1. Chevrel-phase Mo<sub>3</sub>Se<sub>4</sub>, neutral Mo vacancy, at the Mo-rich extreme: r²SCAN E<sub>f</sub> (unrelaxed) 2.80 eV, total moment difference (final − initial) 0.0 μB
2. BaNb8O14 (Pbam), neutral O vacancy, site 4h at 0.23 0.68 0.5, O-rich: r²SCAN E<sub>f</sub> (unrelaxed) 5.35 eV, total moment difference (final − initial) 0.0 μB